{"compound": "BiCdIn2O6", "space_group": "R3, No. 146", "system": "start: PBEsol", "method": "G0W0@PBEsol", "Z(EF) from PBEsol-based G0W0": 0.54, "quasiparticle band narrowing at the Fermi energy (G₀W₀ on top of PBEsol) [%]": -19, "occupied band width W_occ (G0W0 starting from PBEsol) [eV]": 6.86}
{"compound": "LaYAl2O6", "space_group": "Pmn21", "method": "r²SCAN with the gap of HSE06, with independent particles", "highest principal refractive index n_max (λ → ∞)": 1.97, "effective single-oscillator energy [eV]": 11.4}
{"compound": "TaC (tantalum carbide)", "space_group": "P6_3/mmc, No. 194", "method": "r²SCAN+rVV10", "imaginary part of the interband dielectric function averaged over 800–2500 nm": 35.7, "volume-normalized absorption cross-section of a small spherical particle in water, averaged over λ = 700–1350 nm [μm² per μm³]": 4.5, "volume-normalized absorption cross-section of a small spherical particle in water, averaged over λ = 400–700 nm [μm² per μm³]": 13.5}
{"compound": "Rh3IrO6", "space_group": "R3, No. 146", "method": "hybrid DFT (HSE06)", "theoretical bandgap [eV]": 2.1}
{"compound": "Ta3Mo4Re2Fe", "space_group": "P4/mmm, No. 123", "method": "DFT (r2SCAN)", "theoretical bandgap [eV]": 0.0}
{"compound": "LiInSb4", "space_group": "F222, No. 22", "method": "r²SCAN+rVV10", "formation energy per atom [eV/atom]": -0.2}
{"compound": "Ca3Mg2Cu2As4", "space_group": "P-3m1, No. 164", "method": "r²SCAN's bands fitted to HSE06's (with spin-orbit coupling)", "electronic band gap used (HSE06 hybrid functional, spin-orbit effects included) [eV]": 0.87}
{"compound": "KCaAu10", "space_group": "Pmmm", "method": "DFT (r2SCAN)", "ρ_calc [g/cc]": 13.49, "energy above the lowest-energy combination of other phases [meV atom⁻¹]": 9, "E_coh [eV/atom]": 3.41, "density of states at the Fermi level [per eV per atom]": 0.26}
{"compound": "TlLaSn3Se5", "space_group": "R3m, No. 160", "method": "DFT (r2SCAN)", "formation energy per atom [eV/atom]": -0.9}
{"compound": "Cu5AgBe4", "space_group": "P4/m, No. 83", "method": "DFT (r2SCAN)", "ρ_calc [g/cc]": 7.21, "energy above the lowest-energy combination of other phases [meV atom⁻¹]": 84, "E_coh [eV/atom]": 3.76, "density of states at the Fermi level [per eV per atom]": 0.27}
{"compound": "LiCuFeSnS4", "space_group": "Pm", "method": "DFT (r2SCAN)", "theoretical bandgap [eV]": 0.0}
{"compound": "LiSnSb", "space_group": "P4/nmm, No. 129", "system": "(110) slab", "method": "DFT (r2SCAN)", "surface energy [J m⁻²]": 0.3}